{"formula": "tetragonal La₄SbSn₂", "sg": "I-42d", "xc": "DFT-r2SCAN", "average volume per atom [Å³ per atom]": 33.7}
{"formula": "rhombohedral Cl₆Li₂RbSc", "sg": "R-3", "xc": "r2SCAN+rVV10", "average volume per atom [Å³ per atom]": 26.8}